formula & space group & method & calculated band gap [eV] \\
\hline
hexagonal Ta3V2Si3C & P63/mcm & r²SCAN & 0.00 \\